First-principles data

hydroxylated α-cristobalite SiO2(101) (4.9 OH/nm², single silanols), etch step (*O)SiF2(CH3) + HCl(g) → *OH + SiClF2(CH3)(g) (HCl breaking the last Si-O back bond), 1.63 nm² supercell | HSE06-D3(BJ)//r²SCAN+rVV10 | computed Eg of the thin slab before reaction, surface states included 7.76 eV | highest occupied level of the slab relative to the vacuum level before reaction -9.04 eV | slab conduction band minimum (CBM) including surface states, relative to vacuum, before reaction -1.28 eV | computed thin-slab band gap including surface states after the reaction step and removal of any gaseous product 7.76 eV | slab HOMO energy vs. vacuum after reaction, with any gas-phase product removed -9.20 eV | position of the slab's lowest empty electronic level after the step and loss of any gaseous product (vacuum level set to zero) -1.44 eV
Ge(111) with a monolayer of H (one on each outermost Ge atom), etch step H(g) → H (on the site's own Ge), with the surface's Ge-Ge (the named bond) parted (the first reaction of H• near the Ge-Ge back bond of (*Ge)2GeH2; once the site has reacted with 1 H2), 1.25 nm² supercell | r²SCAN+rVV10 (remark: its k-points omit Γ, so the gap may be too wide) | computed Eg of the thin slab before reaction, surface states included 1.55 eV | computed energy gap Eg of the thin slab with its surface states after reaction, before product desorption 0.41 eV
amorphous Si3N4 with surface concentrations [F] = 4.3 nm⁻² and [NH] = 4.3 nm⁻², etch step (*N)2(*NH)SiF + HF(g) + NH3(g) → (*N)(*NH)SiF2 + *NH + NH3(g) (HF breaking the Si-N back bond (to *N), with NH3 as the proton's relay), Si site with initial bond lengths Si-F 1.59 Å and Si-N 1.69, 1.80, 1.84 Å, breaking the 1.84 Å bond, 1.16 nm² cell | HSE06-D3(BJ)//r²SCAN+rVV10 (remark: its edge-sharing tetrahedra may be unusually reactive; one patch of a glass that a learned potential made; one site of one small amorphous model; the surface is metastable, as it has a lower form) | computed thin-slab band gap including surface states after the reaction step and removal of any gaseous product 5.09 eV | slab HOMO energy vs. vacuum after reaction, with any gas-phase product removed -7.11 eV | position of the slab's lowest empty electronic level after the step and loss of any gaseous product (vacuum level set to zero) -2.02 eV
Si(100)-(2×1):Cl with one Cl per dimer atom, etch step (*Si)2(*SiCl)SnCl + Cl2(g) → (*Si)2SnCl2 + *SiCl2 (Cl2 breaking the Sn-Si dimer bond; Sn in place of the reacting Si atom), 1.18 nm² supercell | r²SCAN+rVV10 (remark: its k-points omit Γ, so the gap may be too wide) | computed Eg of the thin slab before reaction, surface states included 1.48 eV